First-principles data

Task: estimate the DFT-PBEsol result for Ca2ZnP2 (I4/mmm).
Answer: unit-cell parameter a 4.111 Å and lattice parameter c 14.85 Å

Q: What does PET-OMat-S+D3(BJ) (machine-learned potential) give for a (11-20) slab of wurtzite cadmium monosulfide (4.2 Å thick film)?
A: The γ_surf is 0.47 J m⁻².